NaAgN$_2$O$_4$ in Fdd2, no. 43 | DFT (r2SCAN) | m*$_h$,b 3.8 m_0 | hole eff. mass (c direction) 4.7 m_0 | hole eff. mass (a direction) 16 m_0
BiAgCaS$_3$ in P2$_1$/m, no. 11 | DFT (r2SCAN) | m*$_h$,b 0.50 m_0 | m$_h$* (3° from a) 11 m_0
Pt$_4$CaGe$_2$ in P4$_2$/mnm, no. 136 | DFT (r2SCAN) | stiffness matrix element C$_{11}$ 205 GPa | stiffness matrix element C$_{12}$ 145 GPa | stiffness matrix element C$_{13}$ 143 GPa | stiffness matrix element C$_{33}$ 237 GPa | stiffness matrix element C$_{44}$ 47.6 GPa | stiffness matrix element C$_{66}$ 64.8 GPa
CoCr$_5$V$_6$ in Immm, no. 71 | DFT (r2SCAN) | Co magnetic moment 1.12 Bohr magnetons